DFT results

Calculations on α-Ge3N4 with LDA (remark: doubtful: it includes the strain energy of another functional's geometry) yield a ΔHf of -0.46 eV atom⁻¹. In experiments on Ge3N4 (phase not stated), the formation enthalpy is -65.3 kJ/mol (298 K).
With GGA-PBEsol, we obtain for TiAgCu2 (Fm-3m) a density of states within about 0.2 eV of the Fermi energy of 0.743 states/eV per atom, an average vF of 3.450 10⁵ m/s, a Hill-averaged shear modulus GH of 45.98 GPa, a Young's modulus E in the Hill approximation of 125.2 GPa, a Drude plasma energy ħω_p averaged over directions of 4.230 eV and a bulk resistivity × MFP, directional mean of 10.79 10⁻¹⁶ Ω m².
Calculations on Ba2CoAgN (P4/mmm) with HISS yield an average volume per atom of 23.6 Å³ per atom.
With B3LYP, we obtain for BeHgMg2S4 (R3m) a B0 of 59 GPa.
With optB88-vdW, we obtain for Mg3N2 (P63/mmc) (+3% biaxial strain in the (0001) plane) an E_strained − E_unstrained of 18.07 meV atom⁻¹ and a mean in-plane stress σ∥ (positive = tensile) of 6.849 GPa.
With r²SCAN, we obtain for Y2C (Cmcm) a calculated bandgap of 0.00 eV. Experimentally, Y2C (R-3m) has a band gap of 0 eV (metallic, no gap).
Calculations on Sn2PtSe6 (P-31m) ((0001) in-plane biaxial strain of +1.5%, no out-of-plane cell relaxation) with LDA yield a minimum optical phonon frequency ω_min at the Γ point (imaginary modes negative) of 52.87 1/cm.
With PET-MAD-S 1.6 (machine-learned potential), we obtain for K3HF2 (P-3m1) a Hill-averaged shear modulus GH of 17.71 GPa, a Young's modulus E in the Hill approximation of 43.14 GPa, an elastic constant C11 of 48.63 GPa, an elastic constant C12 of 12.29 GPa, an elastic constant C13 of 15.99 GPa and an elastic constant C33 of 43.38 GPa.
Calculations on BaAu2GaGe (I-4m2) (biaxial ε∥ = -2.25%, (110) plane) with r²SCAN (remark: without LO-TO splitting) yield a highest optical phonon frequency at Γ of 173 1/cm.
Calculations on Ta4Re (R-3m) with MACE-MPA-0 (machine-learned potential) yield a B0 of 280 GPa.
With HISS, we obtain for CdSn2I6 (C2/m) (-1% strain applied along the [100] axis) a calculated bandgap of 2.44 eV.
Calculations on Ge2S3 (C2/m) with optB86b-vdW yield an average volume per atom of 19.5 Å³ per atom.
With PET-OMAD-S+D3(BJ) (machine-learned potential), we obtain for InGa4PAs4 (R3m) ((0001) in-plane biaxial strain of +1.5%, no out-of-plane cell relaxation) a minimum optical phonon frequency ω_min at the Γ point (imaginary modes negative) of 34.44 1/cm.
With GGA-PBEsol, we obtain for NaLi3Te2 (P-4m2) a minimum optical phonon frequency ω_min at the Γ point (imaginary modes negative) of 65.35 1/cm, an average high-frequency dielectric constant of 4.860, an orientationally averaged refractive index in the long-wavelength limit of 2.205 and a Δn (ne − no) of -0.004.
Calculations on WTi5C3N3 (P4mm) with GGA-PBEsol yield a density of states within about 0.4 eV of the Fermi energy of 0.313 states/eV per atom, a Hill-averaged shear modulus GH of 207.4 GPa, a Young's modulus E in the Hill approximation of 506.8 GPa, an elastic constant C11 of 576.8 GPa, an elastic constant C12 of 222.1 GPa and an elastic constant C13 of 128.2 GPa.
With PET-OMAD-S (machine-learned potential), we obtain for Ta5NbN6 (I4/mmm) an average volume per atom of 12.4 Å³ per atom.